| Formula | Space group | System | Method | Result | measured |
|---|---|---|---|---|---|
| pyrophanite (MnTiO3) | R-3 | start: r²SCAN | spin-polarised G₀W₀@r2SCAN (with r2SCAN+U's spin-orbit coupling added) | band gap by G0W0 from r2SCAN with spin-orbit coupling 3.33 eV; splitting of the conduction edge between the spins by G0W0 from r2SCAN with spin-orbit coupling 0.00 eV; margin from the conduction edge up to the lowest empty d level by G0W0 from r2SCAN with spin-orbit coupling 0.00 eV | - |
| (010)-oriented β-K2SO4-type K$_2$SeO$_4$ surface | - | - | r²SCAN | surface energy 0.31 J/m² | - |
| (11-1)-oriented CsCoF$_6$ surface | R-3m | - | r²SCAN | ionization energy 8.85 eV | - |
| AgAl$_3$As$_2$Se$_2$ | P-4m2 | - | r²SCAN | bulk modulus 66 GPa | - |
| Ta$_4$MoC$_4$ | I4/m | - | r²SCAN | bulk modulus 292 GPa | - |
| SmCo4Cu(10-10) | P-6m2 | - | r²SCAN | surface energy 1.64 J/m² | - |
| Li5InCl8 | Cmmm | - | r²SCAN | magnetic moment 0.00 μB per atom | - |
| InSbTe3 | R3m | - | HSE06 | calculated least direct gap 0.87 eV; calculated band gap with spin-orbit coupling 0.14 eV | - |
| Ta$_3$W$_{13}$ | Pm-3m | - | r²SCAN | shear modulus 140 GPa; Young's modulus 363 GPa | - |
| CuCo$_2$S$_4$ | Fd-3m | - | r2SCAN+rVV10 | mean voltage with Li down to 0.05 V 1.80 V; capacity for Li down to 0.05 V 692 mAh/g; change of volume with Li down to 0.05 V 108 % | - |
| PdGa$_2$ | Fm-3m | - | HSE06 | calculated band gap 0.00 eV | - |
| Fe$_3$Ni$_2$ | P4/mmm | - | r²SCAN | largest atomic moment 2.94 μB; magnetisation 2.01 T; size of the spin polarisation at Fermi level 59 %; lead of parallel spins over the best other order 23.9 meV per magnetic atom | Fe0.6Ni0.4 (alloy, Fm-3m): ordered moment 2.44 μB (polycrystal, for Fe, 298 K, disordered, neutron scattering); Fe0.6Ni0.4 (alloy, L1_0, P4/mmm): saturation magnetisation 1.847 T (film) |
| CaCo$_2$H$_6$ | Pmma | - | r²SCAN | volume 8.1 Å³ per atom | - |
| T2-MgAl$_2$C$_2$ | P-3m1 | - | r²SCAN | formation energy -0.19 eV per atom | - |
| C16H10N2 | P21/c | - | r2SCAN+D4 | calculated band gap 1.86 eV | - |
| Pr$_5$Fe$_2$B$_6$ | R-3m | - | r²SCAN | bulk modulus 64 GPa | - |
| AlI$_3$ | C2/m | - | r²SCAN | formation energy -0.77 eV per atom | AlI3 (P21/c): formation enthalpy -309 kJ/mol, or -0.801 eV/atom (298 K) |
| Cu$_2$MoSe$_4$ | I-42m | - | r²SCAN | shear modulus 15 GPa; Young's modulus 36 GPa | - |
| Y$_2$O$_2$Te | I4/mmm | - | HSE06 | calculated band gap 1.67 eV | - |
| Y$_2$MoO$_6$ | I-42m | - | r²SCAN | magnetic moment 0.00 μB per atom | - |
| Sr$_3$In(BO$_3$)$_3$ | R-3 | - | HSE06 | calculated band gap 5.63 eV | - |
| Ta$_2$Fe$_3$Ge | P6$_3$/mmc | - | r²SCAN | bulk modulus 192 GPa | - |
| Tb$_3$Ni$_6$Sn$_5$ | Immm | - | r²SCAN | density 9.27 g/cm³; energy above competing phases 12 meV/atom; states at Fermi level 0.82 per eV per atom | - |
| ScIn | P4/mmm | temperature: 1600 | PET-OMat, by classical dynamics | mean linear thermal expansion from 300 K to 1600 K in dynamics under a universal potential 22.8 10⁻⁶/K | - |